Task: estimate the r²SCAN+SOC result for a (110)-oriented surface of tetragonal VPt4 (I4/m) (film thickness 8.7 Å).
Answer: vacuum work function 5.1 eV

Task: estimate the DFT-HSE06 result for a (110)-oriented surface of tetragonal Ba4SrAu5 (P4/mmm) (film thickness 5.5 Å).
Answer: vacuum work function 2.2 eV

Q: What does rev-vdW-DF2 give for the (110) surface of Ta4Mo5 (I4/mmm) (6.8 Å film)?
A: The vacuum work function is 4.9 eV.

Task: estimate the DFT-PBEsol result for a (110) film of Ba3Zn2Ge4 (about 8 Å thick (on the ordered crystal's own axes), with Cd for the outermost Zn).
Answer: vacuum work function 3.0 eV

Q: What does HSEsol+SOC give for a (110)-oriented surface of monoclinic CaAuInGa (C2/m) (film thickness 8.2 Å)?
A: The vacuum work function is 3.1 eV.

Task: estimate the DFT-HSE06 result for the (11-20) surface of TiV3C2P2 (P3m1) (7.6 Å film).
Answer: vacuum work function 4.4 eV

Task: estimate the HISS result for a film, in (11-20) orientation, of MgScIr2Ga2 (approximately 9 Å thick).
Answer: vacuum work function 4.5 eV

Q: What does HISS give for a freestanding sheet of monoclinic WSnS2Se2 (Cm) (3-layer) (remark: doubtful)?
A: The vacuum work function is 6.2 eV.

Q: What does HISS give for a (110)-oriented surface of tetragonal Mo4Cr (I4/m) (film thickness 9.7 Å)?
A: The vacuum work function is 3.9 eV.

Q: What does vdW-DF-cx give for a (010)-oriented surface of orthorhombic MnFe3Co2 (Cmmm) (film thickness 17.9 Å)?
A: The vacuum work function is 5.0 eV.

Task: estimate the DFT-PBEsol result for a (10-11)-oriented surface of rhombohedral Ti8Ta6Al (R-3) (film thickness 11.8 Å).
Answer: vacuum work function 3.6 eV

Q: What does DFT-HSE06 give for a (100)-oriented surface of tetragonal CoPtPdNi (I-4m2) (film thickness 5.6 Å)?
A: The vacuum work function is 4.6 eV.

Q: What does SG4 give for the (001) surface of Ti2Sn (Pnma) (17.1 Å film)?
A: The vacuum work function is 3.4 eV.

Task: estimate the r²SCAN+SOC result for a (001)-oriented surface of cubic MoAl (Fd-3m) (film thickness 4.6 Å).
Answer: vacuum work function 4.0 eV

Task: estimate the DFT-PBEsol result for the (11-20) surface of Ti4GaSn (P-6m2) (4.6 Å film).
Answer: vacuum work function 4.3 eV

Task: estimate the DFT-HSE06 result for a (101)-oriented surface of tetragonal MgZrAg (P4/nmm) (film thickness 12.6 Å).
Answer: vacuum work function 3.4 eV

Task: estimate the r²SCAN+SOC result for a (10-10)-oriented surface of hexagonal ZrRh3Ge2 (P6_3/mmc) (film thickness 3.7 Å).
Answer: vacuum work function 4.6 eV

Q: What does DFT-PBEsol give for a film, in (11-20) orientation, of LaScNi2Si2 (≈8-Å-thick layer, indices in the ordered crystal's lattice basis)?
A: The vacuum work function is 3.8 eV.

Q: What does DFT-HSE06 give for a (001)-oriented surface of triclinic Mg5Rh4Ga2 (P-1) (film thickness 22.4 Å)?
A: The vacuum work function is 4.3 eV.

Task: estimate the DFT (LDA) result for a (100)-oriented surface of tetragonal U2Pt2In (P4_2/mnm) (film thickness 14.8 Å).
Answer: vacuum work function 3.6 eV

Q: What does DFT-PBEsol give for a (010)-oriented surface of monoclinic Ga2PAs (P2_1/m) (film thickness 5.9 Å) (remark: doubtful)?
A: The vacuum work function is 4.8 eV.

Task: estimate the DFT-PBEsol result for a (10-11)-oriented surface of rhombohedral Mn2Fe2Co (R-3m) (film thickness 8.4 Å) (remark: doubtful).
Answer: vacuum work function 4.4 eV

Task: estimate the r²SCAN+D3(BJ) result for a (10-10)-oriented surface of hexagonal Ca2Cu3Ga (P6_3/mmc) (film thickness 9.2 Å).
Answer: vacuum work function 2.5 eV

Task: estimate the DFT-PBEsol result for a (10-10)-oriented surface of hexagonal Hf6AlAs2 (P-62m) (film thickness 6.3 Å).
Answer: vacuum work function 3.9 eV